Calculated properties

Formula & Symmetry & System & Functional & Remark & Result \\
\hline
amorphous In-Ga-Zn oxide (In:Ga:Zn = 1:2:1) & - & O atom (bonded to 2 In and 2 Zn; 3.68 Å from the defect) at interstitial H (charge -1; as a hydroxyl; nearest metals Ga at 2.3 Å, Ga at 2.4 Å, In at 2.5 Å, Ga at 2.6 Å and In at 2.9 Å) & LAK on r2SCAN geometries & such values missed their lab check; a learned potential made the glass; metals trap two of the electrons, and in HSE06 such forms are almost never as stable as charge +1; includes a lasting rearrangement of the glass & C_Q(¹⁷O) 1.41 MHz \\
hydroxylated w-ZnO(0001) with a bridging OH coverage of 5.6 nm⁻² & - & O atom (bonded to C; accepting an H bond from O) of intact adsorbed acetylacetone (enol), coverage = 0.92/nm2 & r2SCAN ΔSCF on r2SCAN+rVV10 geometries & the slab has an unscreened polarization field; at best metastable, as a reacted form is lower; a bond of the surface opens & final-state (screening) contribution to the O 1s binding energy shift from the substrate line 0.79 eV \\
AlN (space group P63mc) with 1.39% Te occupancy of the N sites (6.7×10²⁰ Te atoms per cm³) & - & periodic array of neutral dopants, undoped r2SCAN lattice, site symmetry m, no SOC & r2SCAN & not checked against measurements; the valence band edge is ill-defined & calculated average energy above Ev of the dopant-induced gap band in the minority-spin channel 0.54 eV; calculated lower edge of the minority-spin impurity band in the gap relative to the VBM 0.34 eV; calculated upper edge of the minority-spin impurity band in the gap, measured from the valence band maximum 0.76 eV; band filling of the minority-spin impurity states in the gap 100 %; fraction of the minority-spin in-gap impurity band localized on Te 39 %; fraction of the minority-spin in-gap impurity band localized on the nearest neighbors of Te 7 % \\
beta-gallium oxide & C2/m, #12 & C dopant on an O site neighboring a Li dopant on a Ga site, charge +1, spin 1/2, on the Ga site with 6 O at a mean 2.00 Å and the O site with 4 Ga at a mean 2.01 Å, about Cs symmetry, nucleus: Ga with 5 O at 1.91 to 2.00 Å, 3.41 Å from the atom with the most spin, mean of 2 alike & HSE06 & this charge is never the stable one & ⁶⁹Ga quadrupole coupling constant 38.6 MHz; nuclear quadrupole coupling asymmetry η 0.15; site spin magnetisation (Voronoi-cell integration) 0.004 electrons; s contribution to the site's PAW-sphere spin magnetisation 0.001 electrons; spin-up minus spin-down p occupation in the atom's PAW sphere 0.002 electrons; Nd↑ − Nd↓ in the atom's PAW sphere 0.001 electrons \\
amorphous In-Ga-Zn oxide (In:Ga:Zn = 1:3:6) & - & O atom (bonded to 1 Ga and 2 Zn; to 1 Ga and 3 Zn without the defect; 1.76 Å from the defect) at interstitial H (charge +1; as a hydroxyl; nearest metals Zn at 2.2 Å, Zn at 2.4 Å, Ga at 2.4 Å, In at 2.7 Å and Zn at 2.8 Å) & r2SCAN & such values missed their lab check; a learned potential made the glass & C_Q(¹⁷O) 3.22 MHz; asymmetry parameter of the nuclear quadrupole interaction 0.63 \\
zinc-blende silicon carbide & - & Fe dopant on a Si site, q = +2, 2 unpaired spins & HSE06 (partly with r2SCAN force constants) + T-matrix & not checked against measurements; the defect's scattering is probably a little low; a charged defect's resonance can depend on the cell's size; leaves out scattering by the defect's spin or reorientation; from a small supercell, whose images affect the defect strongly & lowest resonance frequency in phonon scattering from the phase shifts, including broad resonances 6.6 THz \\
ruthenium (Ru) & P63/mmc, #194 & self-supporting film (orientation (11-20), thickness 0.68 nm), slab of 5 atomic layers, ordered F adlayer (5 atoms/nm²) on the top surface, 300 K, transport along [0001] & r2SCAN & not checked against measurements; magnetic here, unlike the bulk, perhaps spuriously; functionals differ widely on its moments & ballistic conductance per unit width at E − EF = -0.2 eV 8.34 G₀/nm; ballistic conductance per unit width at E − EF = -0.1 eV 7.46 G₀/nm; ballistic conductance per unit width at E − EF = +0.1 eV 7.13 G₀/nm; ballistic conductance per unit width at E − EF = +0.2 eV 6.83 G₀/nm \\
a-GeS2 & - & reaction Ge-S + H2 → Ge-H + H-S of one molecule with one Ge-S bond, lowest among the bonds of this kind examined & r2SCAN on r2SCAN+rVV10 geometries & the same calculation in r2SCAN+rVV10 missed its lab check on reaction energies; a learned potential made the glass; the attacked bond doesn't fully break & E(product) − E(empty glass) − E(free molecule) -0.55 eV \\
dimerized Si(100) (2×1) with a monolayer of F, one on each dimer atom & - & surface Si atom (bonded to 3 Si, and to N of the adsorbate; 1.4 Å below the adsorbate-free surface's top heavy atom) beside reacted HfCp(NMe2)3 (split into C9H17FHfN2 (with F from the slab, with no bond to the surface) and C2H6N (on Si)), coverage = 0.85/nm2 & HSE06 ΔSCF on r2SCAN+rVV10 geometries & its lab check passed, but had no case like this; other products may be lower; less sure, as electrons probably drifted into a level that the hole pulls down & Si 2p3/2 core ionization energy (relative to the vacuum level of the surface with no adsorbate, calibrated using one experimental peak) 106.21 eV; EB(Si 2p3/2) − EB(substrate Si 2p3/2) 0.49 eV \\
bare α-Al2O3(0001) & - & C atom (bonded to 3 H and F) of intact adsorbed CH3F, coverage 0.73 per nm² & PBEsol ΔSCF on r2SCAN+rVV10 geometries & not checked against measurements; less sure, as electrons probably drifted into a level that the hole pulls down & C 1s photoelectron binding-energy shift ΔEb, taking C bonded to 3 H and F in gaseous CH3F as zero -0.33 eV \\
supported Nb_3 cluster on bare β-phase Mo2N(001) & - & most stable flat-lying geometry & PBEsol & - & shortest Nb-Nb distance in the cluster 2.51 angstrom; shortest distance to a surface N atom 2.00 angstrom; net Bader charge of the cluster 0.86 e; net Hirshfeld spin moment of the cluster 0.0 μB; energy to detach the cluster from the support with its shape held frozen (positive if bound) 11.46 eV \\
amorphous In-Zn oxide (In:Zn = 2:1) & - & O atom (neighbours In at 2.13 Å (which has 6 O), In at 2.13 Å (4 O), In at 2.17 Å (5 O), In at 2.39 Å (6 O); 2.36 Å from the defect) at an O vacancy (charge 0; the missing O was bonded to 3 In; nearest metals In at 1.6 Å, In at 2.0 Å, In at 2.1 Å, Zn at 3.6 Å and Zn at 3.6 Å) & LAK on r2SCAN geometries & such values missed their lab check; a learned potential made the glass & C_Q(¹⁷O) 3.02 MHz; asymmetry parameter of the nuclear quadrupole interaction 0.76 \\
the gas-phase abstraction ScCp2Cl + CH3 → ScCp2 + CH3Cl & - & - & PW6B95-D3(BJ)//ωB97X-D3(BJ) & the same calculation in ωB97M-V missed its lab check on activation energies; the saddle lies below the separated products & H(TS) − H(separated reactants) at 298 K on the doublet (S = 1/2) surface 89.1 kJ mol⁻¹ \\
substitutionally Ga-doped w-CdS (P6₃mc), Ga_Cd at 2.78% site fraction of the Cd sublattice, 5.5×10²⁰ cm⁻³ & - & periodic doping, neutral charge state, lattice vectors held at pristine r2SCAN+rVV10 values, SOC off & LAK on r2SCAN geometries & the same calculation in HSE06 missed its lab check & calculated doping-induced band gap change between the host-like band edges -0.068 eV \\
amorphous SiO2 with 4.1 OH per nm² & - & C atom (in C2H8NSi; bonded to 2 H, N and C) of the adsorbed product of the step O-SiH2(NEt2)* → O-SiH2(NHEt)* + CH2=CH2 (earlier: SiH2(NEt2)2 binds at O-H and loses NEt2 as HNEt2), coverage 0.69 per nm² & HSE06 ΔSCF on r2SCAN+rVV10 geometries & not checked against measurements; one small patch, and a learned potential made the glass; the surface is metastable, as it has a lower form; the product may have lower forms & ΔEB C 1s (ref. C bonded to 2 H, N and C in gaseous BDEAS) 0.37 eV \\
bare In0.5Ga0.5As(110) & - & O atom (bonded to H and C) of intact adsorbed acetic acid, coverage 0.69 per nm² & HSE06 ΔSCF on r2SCAN+rVV10 geometries & not checked against measurements; the alloy is an ordered stand-in; less sure, as electrons probably drifted into a level that the hole pulls down & O 1s binding energy shift relative to O bonded to H and C in gas-phase AcOH -1.35 eV \\
the transition state for diffusion of H into the N-terminated ε-TaN(10-11) surface & - & 1.2 H atoms/nm², between its most stable site on the surface and that up to 2.15 Å deep & rev-vdW-DF2 & - & lower frequency of the two H modes orthogonal to the reaction coordinate in a rigid host 1581 1/cm; H vib. freq. (fixed host, higher of 2 modes ⊥ to path) 1941 1/cm \\
single F atom inserted into amorphous Al60Ti40 & - & in one cell, at the highest saddle of the easiest endless path, with nearby atoms Al 2.01, Al 2.04, Ti 2.06, Ti 2.26, Ti 2.30 Å away & r2SCAN & a learned potential made the glass; no mode is imaginary here, as the unstable one also moves the host & lowest of the three normal-mode frequencies of fluorine in a rigid host 181 1/cm; rigid-host ν_vib(F) for the middle of the three modes 192 1/cm; F vibrational frequency (frozen host, highest of three modes) 326 1/cm \\
bond scission in SiFI2* yielding SiI2* + F* on Si-terminated HfSi(210) (axes chosen so that b < c < a) & - & - & rev-vdW-DF2 & - & F–Si distance in the transition state, breaking bond 2.41 angstrom; magnitude of the TS imaginary frequency with the slab atoms held fixed 157 1/cm; net atomic Bader charges summed over the adsorbate in the transition state -0.95 e; E_ZPE(TS) − E_ZPE(IS) -0.02 eV \\
Ga-Gd co-doped wurtzite AlN with 4.17% Ga and 4.17% Gd on the cation sites & - & zero stress, one Al44Ga2Gd2N48 special quasirandom structure (SQS) & LDA & - & ε11^S (static, ⊥ c) 8.55; static relative permittivity εr along c at constant strain 10.08 \\
aluminum nitride (AlN) & - & O dopant on a N site neighboring a Sc dopant on an Al site, charge -1, Cs symmetry, atom: the defect's O, with 3 Al and 1 Sc as neighbours & r2SCAN & - & largest eigenvalue of the on-site force-constant matrix (all other atoms held fixed) 30.5 eV/Å²; middle eigenvalue of the on-site force-constant matrix with all other atoms held fixed 18.0 eV/Å²; self-force constant along the softest principal axis with the rest of the lattice frozen 12.5 eV/Å² \\
HfZrO4 & Pc & C on O's site, on the O site with 2 Hf + 2 Zr neighbours at a mean 2.19 Å, net spin 0 μB at charge +2 and 1 μB at charge +1, in a metastable form at charge +2 & HSE06 & one charge is never the lowest (negative U); such energies were too low in their lab check & vertical photoluminescence energy for electron capture at charge +2 1.49 eV; optical ionization energy (vertical) for electron detrapping from charge +1 4.21 eV \\
oxygen vacancy with incorporated nitrogen near the interface of amorphous HfO2 on amorphous SiO2, model 2 & - & z = 1.0 Å into amorphous HfO2, with z = 0 at interface 1 & HSE06 & one site in one model; a lower structure may be missing; includes a wider rearrangement of the stack; an unsure charge correction; not checked against measurements & binding energy Eb referenced to an isolated N atom, positive for a bound state, for the Fermi level at the valence band maximum of amorphous HfO2 7.46 eV \\
Cu substituting for Rh at the coincidence interface of RhAl(110) with O-terminated α-quartz SiO2(0001) & - & substituting on the most open Rh site, one solute atom per 1.25 nm², matched at 10:6 surface cells, rotated by 0°, SiO2 strained by 0.9% and -1.1% & r2SCAN & not checked against measurements; an idealized interface, with no sites tried inside the SiO2; the partner has distorted & segregation energy relative to a substitutional site in bulk RhAl (negative = favorable segregation) -2.85 eV \\